Calculated properties

Within DFT-PBEsol, ilmenite-type zinc metatitanate (R-3, #148) (biaxially strained by +1.2% in the (0001) plane) (remark: without LO-TO splitting) is found to have a highest-frequency Γ mode without LO–TO splitting of 673 1/cm.
Mg2Ta2O7 (C2/m, #12) was studied in DFT-HSE06 (remark: without LO-TO splitting), where its highest-frequency Γ mode without LO–TO splitting equals 965 1/cm.